Computed values

Crystal, Space group, Case, measured, Method, Result
ordered In₁.₅Al₁.₅N₂P, No. 8, -, -, PBEsol, average distance from the In site to the atoms in its nearest-neighbour shell 2.286 Å
β-Ga2O3, C2/m, "+4.5% uniaxial strain along [100], other dimensions held", "unstrained Ga2O3 (β, C2/m): band gap = 4.85 eV (approximate)", PBE, calculated band gap 1.94 eV